Calculated properties

r²SCAN gives hydrogen at the Σ19 (331)[1-10] symmetric tilt grain boundary in face-centered cubic copper (1.11 nm² per solute atom) (remark: not checked against measurements) a FS segregation energy with the solute in its most stable site on either fracture surface, interstitial site in bulk Cu as zero (negative = bound) of -0.84 eV.